With PBEsol (partly with r²SCAN force constants) + T-matrix and Boltzmann transport, we obtain for a substitutional Co impurity at the Ga site (Co$_{Ga}$) in GaAs (q = -1, S = 3/2, without phonon–carrier scattering, n$_{def}$ = 1×10²⁰ cm⁻³) (remark: the same calculation in r2SCAN missed its lab check on dopants that give free carriers; leaves out scattering by the defect's spin or reorientation; the change in the bonds probably reaches beyond the atoms calculated) a lattice thermal conductivity at 300 K (with only the defect's mass change) of 35.6 W/(m K).
With r2SCAN meta-GGA, we obtain for an O atom (neighbours Ga at 1.81 Å (which has 3 O), Zn at 2.01 Å (4 O), In at 2.11 Å (5 O); 4.11 Å from the defect) at an O vacancy holding one H (charge 0; as H on metal; the missing O was bonded to 1 Ga and 2 Zn; nearest metals Zn at 1.9 Å, Ga at 1.9 Å, Zn at 2.2 Å, Ga at 2.8 Å and Zn at 2.9 Å) in amorphous InGaZnO4 (remark: a learned potential made the glass; the structure isn't a minimum in HSE06; this form is never the stable one in HSE06) a net s spin on the atom (in its PAW sphere) of 0.005 electrons and a net p spin on the atom (in its PAW sphere) of 0.070 electrons.
Calculations on the reaction Si-O + H2O → Si-OH + H-O of one molecule with one Si-O bond in amorphous SiO$_{2}$ (low density) (at the bond with the lowest TS energy found) with PBE0-D3(BJ) on r²SCAN+rVV10 geometries (remark: barely checked against measurements; the glass is a bond-switching model; probably about 0.2 eV too low, to judge by coupled cluster on molecules) yield an activation barrier (from the molecule's lowest state beside the bond) of 0.96 eV.
With HISS, we obtain for a substitutional Ti impurity at the Si site (Ti$_{Si}$) in 4H-SiC (Si(k) site, total magnetization 0 μ_B (q = 0) and 1 μ_B (q = -1)) a mass-weighted displacement ΔQ between the charge states (0/-1) of 0.75 amu^½ Å and a largest displacement of an atom between the charge states (0/-1) of 0.08 Å.
With r²SCAN molecular dynamics, we obtain for a recoiling O atom in Si2N2O (sinoite structure, axes c < b < a, bonded to 2 Si, 200-atom cell at 0 K, kicked about 3° off [0-10], 100° from pointing at a bonded neighbour, one trajectory after a recoil of 13.1 eV) a potential energy over the perfect crystal's (at 28.56 fs) of 11.23 eV, a potential energy over the perfect crystal's (at 41.89 fs) of 11.18 eV, a potential energy over the perfect crystal's (at 61.75 fs) of 10.42 eV, a potential energy over the perfect crystal's (at 93.11 fs) of 10.45 eV, a potential energy over the perfect crystal's (at 141.5 fs) of 10.07 eV and a potential energy over the perfect crystal's (at 208.17 fs) of 9.58 eV.
Calculations on the gas-phase dissociative ionization e⁻ + Al(nPr)Cl2 → AlCl2 + nPr⁺ (rearranged) + 2 e⁻ with B2GP-PLYP-D3(BJ)//ωB97X-D3(BJ) (remark: not checked against measurements) yield a thermochemical threshold energy at 0 K of 10.50 eV.
With r2SCAN meta-GGA, we obtain for an In atom (bonded to 7 O; to 6 O without the defect; 3.21 Å from the defect) at interstitial H (charge +1; as a hydroxyl; nearest metals Ga at 2.4 Å, In at 2.7 Å, Ga at 3.0 Å, Ga at 3.0 Å and In at 3.1 Å) in In-Ga-O in the amorphous phase (In:Ga at. ratio 1:1) (remark: not checked against measurements; a learned potential made the glass; without the cell's charged background, about 0.2 eV higher per unit of positive charge; with the core hole its sign may differ) an initial-state In 1s binding-energy shift (relative to its element's mean in the defect-free film) of 0.29 eV and an initial-state In 1s binding-energy shift (relative to the same atom without the defect) of 0.25 eV.
Calculations on dissociative electron capture by gaseous SnH$_{3}$F to give SnH$_{3}$⁻ and atomic fluorine with ωB97M-V//ωB97X-D3(BJ) (remark: not checked against measurements) yield a thermochemical threshold energy at 0 K of 3.15 eV.
With ωB97M-V//ωB97X-D3(BJ), we obtain for the gas-phase dissociation Ta(NtBu)(NH2)3⁻ → Ta(NtBu)(NH2)2 + NH2⁻ (remark: not checked against measurements; the ion is at best metastable) a dissociation energy at 0 K of 3.42 eV.
Calculations on the reaction RuCpEt(CO)2 → C9H9O2Ru* + H* (by C-H scission; RuCpEt(CO)2 = dicarbonyl(cyclopentadienyl)(ethyl)ruthenium) at a full inhibitor layer of acetic acid (bound by AcOH → C2H3O2* + ½ H2; 7.6 per nm²) on clean Ru(0001) (lateral cell area 1.57 nm², under 10 Pa of gas) with transition-state theory on rev-vdW-DF2//r²SCAN+rVV10 (remark: not checked against measurements; from a constrained structure, not a true saddle; the final products' energy is unknown; the inhibitors move aside, over an unknown barrier; with estimated vibrations) yield a log10 of the net rate per site in s⁻¹, ignoring competing reactions (150 °C) of -42.6, a log10 of the net rate per site in s⁻¹, ignoring competing reactions (250 °C) of -35.0 and a log10 of the net rate per site in s⁻¹, ignoring competing reactions (350 °C) of -29.9.
Calculations on the reaction Co(EtCp)* → Co* + (EtCp)* on Si-terminated CoSi2(111) with RPBE//rev-vdW-DF2 (remark: no saddle was found on the path) yield an energy of the proposed path's top above the adsorbed reactant of 1.47 eV.
With TASK, we obtain for an O vacancy next to 2 N incorporated in place of 2 O near the interface of an amorphous SiO$_{2}$ film on amorphous InGaZnO$_{4}$ in model 2 (d$_{int}$ = 3.2 Å (in a-InGaZnO$_{4}$, from interface #1)) (remark: one site in one model; shallow levels aren't counted; a nearby site is lower; a lower state of another sort isn't counted; the defect moves or rebonds away from this site; includes a wider rearrangement of the stack) a stable charge with the Fermi level at the VBM of amorphous InGaZnO4 of 4 e and a stable charge with the Fermi level at the CBM of amorphous InGaZnO4 of 0.00 e.
Calculations on the reaction Ta(NtBu)(NMe2)3 → Ta(NtBu)(NMe2)2* + NMe2* (Ta(NtBu)(NMe2)3 = (tert-butylimido)tris(dimethylamido)tantalum) at a full inhibitor layer of (dimethylamino)trimethylsilane (bound by SiMe3(NMe2) → SiC5H14N* + ½ H2; 2.0 per nm²), less one molecule per cell, on bare W(110) (1.48 nm² cell, gas at 10 Pa) with transition-state theory on optB88-vdW//r²SCAN+rVV10 (remark: not checked against measurements; the product can fall back, so it assumes a further step that takes 1 s; with estimated vibrations) yield a log10 of the net rate per site in s⁻¹, ignoring competing reactions (150 °C) of 0.0, a log10 of the net rate per site in s⁻¹, ignoring competing reactions (250 °C) of -1.5 and a log10 of the net rate per site in s⁻¹, ignoring competing reactions (350 °C) of -4.3.
Calculations on the band of the P-H stretch of PH2 bonded to Si (2 modes per cell) at the reacting site after the step PH3(g) → PH2* + H* (at the two atoms of one dimer (bare Si and bare Si)) on clean Si(001)-2×1 (2.4 nm² cell) with rev-vdW-DF2 (remark: the product may have lower forms) yield a harmonic wavenumber (intensity-weighted mean) of 2263 cm-1.
Calculations on an In atom (neighbours O at 2.05, 2.05, 2.13, 2.19 and 2.23 Å; nearest metal Ga at 3.11 Å; 4.66 Å from the defect) at an O vacancy (charge +1; the missing O was bonded to 3 Ga; nearest metals Ga at 1.8 Å, Ga at 2.3 Å, Ga at 2.7 Å, Ga at 2.9 Å and Ga at 3.0 Å) in In-Ga-O in the amorphous phase (In:Ga at. ratio 1:2) with r2SCAN meta-GGA (remark: not checked against measurements; a learned potential made the glass; it may ionize in a larger cell; this method's Ga and In couplings were 30 to 70% too small in two measured radicals; the isotropic part lacks core polarization; this form is never the stable one in HSE06) yield an isotropic ¹¹⁵In hyperfine coupling of 146 MHz, a principal ¹¹⁵In hyperfine value (smallest in size) of 144 MHz, a principal ¹¹⁵In hyperfine value (middle in size) of 144 MHz and a principal ¹¹⁵In hyperfine value (largest in size) of 151 MHz.
With scalar-relativistic LDA, we obtain for a pair of neutral Ne and Ba atoms in vacuum (head-on impact, CM-frame energies, lowest electronic state obtained) (remark: not checked against measurements; the basis may hold a barely bound electron too tightly) a distance of closest approach (at 3000 eV) of 0.3393 Å.
With transition-state theory on RPBE//r²SCAN+rVV10, we obtain for the reaction H* + H* → H2(g) (recombinative desorption) at neighbouring atoms of two dimers in one row (Si-H and Si-H) on H-covered Si0.5Ge0.5(001)-2×1 (2.46 nm² cell) (remark: r2SCAN+rVV10 missed its lab check on barriers; one random arrangement of the alloy) a log10 of the rate constant of crossing the barrier in s⁻¹ (400 °C) of -1.7, a log10 of the rate constant of crossing the barrier in s⁻¹ (600 °C) of 2.0, a log10 of the rate constant of crossing the barrier in s⁻¹ (800 °C) of 4.3 and a log10 of the rate constant of crossing the barrier in s⁻¹ (1000 °C) of 5.9.
With optB88-vdW//rev-vdW-DF2, we obtain for the decomposition of SiBr$_{3}$N(CH$_{3}$)$_{2}$* into N(CH$_{3}$)$_{2}$* + SiBr$_{3}$* on the Si-terminated (021) facet of TiSi$_{2}$ in the C49 structure (cell axes a < c < b) (remark: the same calculation in rev-vdW-DF2 missed its lab check; only an estimate, as no saddle converged) an activation barrier from the adsorbed reactant of 1.38 eV and an energy of the transition state relative to the gas-phase reactant of 0.50 eV.
With HISS, we obtain for the Mo interstitial (Mo$_{i}$) in monoclinic HfO$_{2}$ (net spin moment: 2 μB for charge +2, 1 μB for charge +1, metastable defect configuration for charge +1) (remark: such values missed their lab check) a vertical emission energy if radiative (electron capture at charge +2) of 1.33 eV and a vertical photoionization energy (electron release from charge +1) of 3.22 eV.
Calculations on an N atom (in C4H15HfN4; bonded to H, N and Hf; accepting an H bond from N) of the adsorbed product of the step N-Hf(NMe2)3* + N2H4 → N-Hf(NMe2)2(NHNH2)* + HNMe2 (earlier: Hf(NMe2)4 binds at N-H and loses NMe2 as HNMe2) on β-Si$_{3}$N$_{4}$(0001) slab terminated by 6.0 NH$_{2}$ and 6.0 NH per square nanometer of surface (areal coverage of 0.67 per square nanometer) with r²SCAN ΔSCF on r²SCAN+rVV10 geometries (remark: its lab check passed, but had no case like this; the product may have lower forms) yield a core-level N 1s binding energy (from the vacuum level of the adsorbate-free surface, calibrated to one measured line) of 402.01 eV, a core-level N 1s binding-energy shift (relative to the substrate's own line) of 1.59 eV, an initial-state part of the N 1s shift (relative to the substrate's own line) of 1.01 eV and a final-state (screening) part of the N 1s shift (relative to the substrate's own line) of 0.58 eV.
With GGA-PBEsol, we obtain for randomly distributed H interstitials in Rh (space group #225) (N$_{defects}$/N$_{sites}$ = 5.8/100) a density of states at the Fermi level of 1.2 states/(eV atom).
Calculations on an In atom (bonded to 3 Br) of gaseous indium tribromide (InBr3) (isolated molecule) with HSE06 ΔSCF on r²SCAN+rVV10 geometries (remark: its lab check passed, but lacked some of these elements) yield a core-level In 3d5/2 binding-energy shift (relative to In bonded to 3 C in gaseous InMe3) of 2.47 eV.
With HSE06 on r²SCAN geometries, we obtain for an In atom (bonded to 5 O; 3.97 Å from the defect) at interstitial H (charge -1; as H on metal; nearest metals Zn at 1.7 Å, Zn at 1.8 Å, In at 2.2 Å, Zn at 3.3 Å and Zn at 3.3 Å) in In-Zn-O in the amorphous phase (In:Zn at. ratio 1:1) (remark: such values missed their lab check, which had only other elements; a learned potential made the glass; usually not the lowest form at this charge; includes a lasting rearrangement of the glass) a quadrupole coupling C_Q of ¹¹⁵In of -111 MHz.
Calculations on the 4-cation-layer rutile (P42/mnm) TiO$_{2}$(110) slab in vacuum (nothing adsorbed on either face) with r²SCAN+rVV10 (remark: not checked against measurements) yield an effective coordination number in cation layer 1 (counted from the surface, mean of both faces) of 5.0 and an effective coordination number in cation layer 2 (counted from the surface, mean of both faces) of 5.5.
With HSE06 (partly with r²SCAN force constants) + T-matrix, we obtain for Mg on a lattice site (Mg$_{C}$) in diamond (C) (charge state +1, 3 unpaired electrons) (remark: not checked against measurements; leaves out scattering by the defect's spin or reorientation; from a small supercell, whose images affect the defect strongly) a resonant phonon-scattering frequency of 6.4 THz.
Calculations on the Ga-C pair (Ga$_{Al}$–C$_{O}$) in corundum (Al$_{2}$O$_{3}$) (q = -2, point group C1) with PBEsol at r²SCAN's lattice (remark: the structure may be metastable in r2SCAN) yield a bond length C-Ga (at the defect) of 1.853 Å.
With HSE06 hybrid DFT, we obtain for Re on Ti's site in free-standing monolayer TiS3 (remark: a carrier spreads over the cell; such sites, shapes and spins missed their lab check) a net spin moment (charge 0) of 1 μB, a distance from the Re atom to its nearest neighbour, S (charge 0) of 2.43 Å and a Bader charge of the Re atom (charge 0) of 1.29 e.
Calculations on Zr$_{3}$Al$_{2}$ (space group #136) (after r2SCAN structural relaxation) with LAK + Boltzmann transport with a constant relaxation time (remark: the same calculation in r2SCAN missed its lab check on Hall coefficients for a constant mean free path; so anisotropic that a polycrystal's value can lie far from the mean) yield an ordinary weak-field Hall coefficient at 295 K (negative if electron-like) (field along a) of 0.696 ×10⁻¹⁰ m³/C, an ordinary weak-field Hall coefficient at 295 K (negative if electron-like) (field along c) of 7.27 ×10⁻¹⁰ m³/C and an ordinary weak-field Hall coefficient at 295 K (negative if electron-like) (averaged over directions) of 2.89 ×10⁻¹⁰ m³/C.
Calculations on (Zn, V)-codoped w-AlN with Zn on 16.7% and V on 8.33% of cation sites (fully relaxed, single Al$_{36}$Zn$_{8}$V$_{4}$N$_{48}$ SQS) with r2SCAN meta-GGA (remark: the gap is narrow, which makes responses unsure) yield a longitudinal sound speed along c at open circuit of 9.66 km/s.
Calculations on the gas-phase dissociative ionization e⁻ + GeH3(OtBu) → GeH2(OtBu) + H⁺ + 2 e⁻ with B2GP-PLYP-D3(BJ)//ωB97X-D3(BJ) (remark: not checked against measurements) yield a thermochemical threshold energy at 0 K of 17.00 eV.
Calculations on WF$_{6}$ + BH$_{3}$ → WHF$_{5}$ + BH$_{2}$F (gas-phase ligand exchange) with transition-state theory with Eckart tunneling on PW6B95-D3(BJ)//ωB97X-D3(BJ) (ωB97X-V for some structures) (remark: not checked against measurements) yield a log10 of the rate constant in cm³ molecule⁻¹ s⁻¹ (100 °C, high-pressure limit) of -16.5, a log10 of the rate constant in cm³ molecule⁻¹ s⁻¹ (200 °C, high-pressure limit) of -15.6, a log10 of the rate constant in cm³ molecule⁻¹ s⁻¹ (300 °C, high-pressure limit) of -15.0 and a log10 of the rate constant in cm³ molecule⁻¹ s⁻¹ (400 °C, high-pressure limit) of -14.6.
Calculations on InGaZnO4 (R3m) with Sb on 11.1% of the Zn sites (1.4×10²¹ cm⁻³) (crystal with Ga and Zn in separate layers, periodic array of neutral dopants, at the undoped r2SCAN lattice, site symmetry m) with r2SCAN meta-GGA (remark: not checked against measurements; the cell's shape limits the site symmetry) yield a mean nearest-neighbor distance of Sb of 2.133 Å, a shortest nearest-neighbor distance of Sb of 2.058 Å, a longest nearest-neighbor distance of Sb of 2.173 Å, a displacement of Sb from the lattice site of 0.29 Å and a mean nearest-neighbor distance of the replaced atom in the undoped host of 1.987 Å.